Within PBEsol ΔSCF on r²SCAN geometries, a pair made of a Mg atom occupying a B lattice site and a C atom occupying a N lattice site in c-boron nitride (charge 0, atom: B with 1 C at 1.55 Å and 3 N at 1.56 to 1.60 Å, 1.5 Å from the defect) (remark: such values missed their lab check, which had only other elements) is found to have an E_B(B 1s) − E_B(B 1s, perfect crystal) of -0.50 eV.